Calculated properties

| compound | symmetry | case | theory | remark | result |
|---|---|---|---|---|---|
| ScGe | Cmcm | r2SCAN structure, axes c < a < b | LAK | - | ρλ along the a axis at constant λ 51.0 ×10⁻¹⁶ Ω m²; ρ₀λ product along b (constant mean free path approximation) 28.9 ×10⁻¹⁶ Ω m²; (ρ₀λ)_c, constant mean free path 7.38 ×10⁻¹⁶ Ω m²; ρ0λ from the directionally averaged conductivity in the constant-mean-free-path approximation 15.8 ×10⁻¹⁶ Ω m² |
| LaCu2 | P6/mmm | - | HSE06 | not checked against measurements | ρλ along the a axis at constant λ 10.0 ×10⁻¹⁶ Ω m²; (ρ₀λ)_c, constant mean free path 16.2 ×10⁻¹⁶ Ω m²; direction-averaged ρ₀λ product (constant mean free path approximation) 11.5 ×10⁻¹⁶ Ω m² |